First-principles data

With transition-state theory on HSE06-D3(BJ)//r2SCAN+rVV10, we obtain for tetrakis(dimethylamido)hafnium adsorbed on a full inhibitor layer of dichlorodimethylsilane (bound by SiMe2Cl2 + H* → SiC2H6Cl* + HCl; 3.3 per nm²) on a-HfO2 slab with 6.7 surface OH per nm² (cell footprint 1.19 nm²) (remark: not checked against measurements; one patch of a glass that a learned potential made; with estimated vibrations) an Arrhenius desorption activation energy of the intact molecule at 250 °C of 0.67 eV, a lg(k_des/s⁻¹), molecular desorption, T = 150 °C of 11.1 and a lg(k_des/s⁻¹), molecular desorption, T = 250 °C of 12.6.

With transition-state theory on rev-vdW-DF2//r2SCAN+rVV10, we obtain for dicarbonyl(methylcyclopentadienyl)(nitrosyl)molybdenum adsorbed on a full inhibitor layer of acetic acid (bound by AcOH + OH* → C2H3O2* + H2O; 3.4 per nm²) on a-SiO2 slab with 4.1 surface OH per nm² (cell footprint 1.45 nm²) (remark: not checked against measurements; one patch of a glass that a learned potential made; the slab has a lower form; with estimated vibrations) an Arrhenius desorption activation energy of the intact molecule at 250 °C of 0.51 eV, a lg(k_des/s⁻¹), molecular desorption, T = 150 °C of 11.8 and a lg(k_des/s⁻¹), molecular desorption, T = 250 °C of 13.0.

Calculations on Mo(CO)6 adsorbed on a full inhibitor layer of benzenethiol (bound by PhSH → C6H5S* + ½ H2; 2.8 per nm²), less one molecule per cell, on bare TiN(100) (1.78 nm² cell) with transition-state theory on rev-vdW-DF2//r2SCAN+rVV10 (remark: not checked against measurements; its electronic state is in doubt; with estimated vibrations) yield an Arrhenius desorption activation energy of the intact molecule at 250 °C of 0.79 eV, a lg(k_des/s⁻¹), molecular desorption, T = 150 °C of 9.5, a lg(k_des/s⁻¹), molecular desorption, T = 250 °C of 11.3 and a lg(k_des/s⁻¹), molecular desorption, T = 350 °C of 12.5.

Calculations on WF6 adsorbed on a full inhibitor layer of aniline (bound by aniline → C6H6N* + ½ H2; 2.7 per nm²) on clean W(110) (cell footprint 1.48 nm²) with transition-state theory on rev-vdW-DF2//r2SCAN+rVV10 (remark: not checked against measurements; the adsorbed precursor is ionized, so this holds only at about one per cell; with estimated vibrations) yield an Arrhenius desorption activation energy of the intact molecule at 400 °C of 0.84 eV, a lg(k_des/s⁻¹), molecular desorption, T = 250 °C of 7.3, a lg(k_des/s⁻¹), molecular desorption, T = 400 °C of 9.2 and a lg(k_des/s⁻¹), molecular desorption, T = 550 °C of 10.3.